DFT results

Formula; Space group; Case; Theory; Remark; Surface formation energy [J/m²]
BeGa2Si2O8; I41/acd; (100)-oriented surface, different surface termination; DFT-r2SCAN; may be polar; 2.30
GdSc22CrTe12Se24; Pmm2; (010)-oriented surface; r2SCAN+rVV10; -; 0.51
HP-bismuth oxide; -; (11-21)-oriented surface; DFT-r2SCAN; -; 0.47
GaSCl; P3m1; (0001)-oriented surface; r2SCAN+rVV10; may be polar; 0.19
aluminum tantalate (AlTaO4); P2/c; (011)-oriented surface; DFT-r2SCAN; -; 1.30
Mg5InRhSn11O30; Cm; (20-3)-oriented surface; DFT-r2SCAN; may be polar; 1.28
ZnGa2TeSe3; P1; (010)-oriented surface; r2SCAN+rVV10; -; 0.56
nickel tin antimonide Ni6SnSb; Pmm2; (001)-oriented surface, ISPIN = 1; DFT-r2SCAN; -; 1.28
hafnium molybdenum nitride HfMo7N12; Cm; (112)-oriented surface; DFT-PBEsol; -; 1.88
thulium aluminum germanide TmAl2Ge2; P4/nmm; (001)-oriented surface; DFT-r2SCAN; perhaps lowered by a distortion; 0.49
zirconium nitride Zr3N2; R-3c; (11-20)-oriented surface; DFT-r2SCAN; -; 2.36
Ti2Mo4CoAl intermetallic; R-3m; (11-26)-oriented surface; DFT-r2SCAN; -; 2.70
U2GeSe; C2/c; (11-1)-oriented surface; r2SCAN+D4; -; 1.24
Ir2SiS3; Pc; (100) surface; r2SCAN+rVV10; -; 1.31
Ba2MgMoO6; Fm-3m; (100) surface; r2SCAN+U; -; 1.17
CdIn2SiP4; I-42m; (103)-oriented surface; r2SCAN+rVV10; -; 1.00